Computed values

compound	space group	method	calculated band gap [eV]
BeAg2SiTe4	#121	r2SCANh	0.9